formula; case; method; remark; result
Nb diffusion along the Σ11 (113)[1-10] symmetric tilt grain boundary in fcc Ir; -; DFT-r2SCAN; this method missed its lab check; "relative energy of substitutional Nb, referenced to the most stable Nb state there 0.00 eV; energy difference between the substitutional Nb–vacancy pair on Ir sites and the most stable state of Nb there 1.23 eV"
Nb diffusion along the Cu(111)/β-Si3N4(0001) coincidence interface; matched at 9:1 surface cells, rotated by 0°, Si3N4 strained by -0.3% and -0.3%; DFT-r2SCAN; "this method missed its lab check; an idealized interface"; "relative energy of substitutional Nb, referenced to the most stable Nb state there 0.15 eV; energy difference between the substitutional Nb–vacancy pair on Cu sites and the most stable state of Nb there 0.00 eV; ΔE of the Nb interstitial or interstitialcy vs. the most stable Nb configuration there 0.52 eV"
niobium diffusion along the (11-22)[1-100] symmetric tilt grain boundary in hexagonal close-packed ruthenium; -; DFT-PBEsol; the same calculation in r2SCAN missed its lab check; "relative energy of substitutional Nb, referenced to the most stable Nb state there 0.00 eV; energy difference between the substitutional Nb–vacancy pair on Ru sites and the most stable state of Nb there 2.15 eV"